First-principles data

According to RPBE on r²SCAN geometries, one impact of a neutral 25 eV Ar atom on bare (100) face of Si with tilted dimers in p(2×2) periodicity (incident along the normal, on a line that passes 1.31 Å from Si 0.7 Å below the top and 0.90 Å from Si 1.4 Å below the top, slab at 0 K, at the moment of the greatest force on the projectile) (remark: not checked against measurements; one trajectory, not a mean) has a PE vs. resting slab + distant projectile of 10.91 eV.

According to PBEsol on r²SCAN geometries, one impact of a neutral 15 eV Ar atom on monolayer of MoS2 (incident along the normal, aimed at a point 0.1 Å from the highest atom, which is S, on a line that passes 0.10 Å from S at the top and 1.73 Å from Mo 1.6 Å below the top, slab at 0 K, at the moment of the greatest force on the projectile) (remark: not checked against measurements; one trajectory, not a mean) has a PE vs. resting slab + distant projectile of 7.00 eV.

According to r²SCAN+rVV10 on r²SCAN geometries, one impact of a neutral 15 eV He atom on adsorbate-free W(100) (incident along the normal, on a line that passes 1.87 Å from W at the top and 0.60 Å from W 1.5 Å below the top, slab at 0 K, at the moment of the greatest force on the projectile) (remark: not checked against measurements; one trajectory, not a mean) has a PE vs. resting slab + distant projectile of 11.34 eV.

According to r²SCAN, one impact of a neutral 6.8 eV Xe atom on bare Pt(111) (incident at 45° from the normal, on a line that passes 0.44 Å from Pt at the top and 1.89 Å from Pt at the top, slab at 0 K, at the moment of the greatest force on the projectile) (remark: not checked against measurements; one trajectory, not a mean) has a PE vs. resting slab + distant projectile of 2.86 eV.